With DFT (PBEsol), we obtain for Zr2Nb3C4O [R-3m] a bulk modulus of 268 GPa.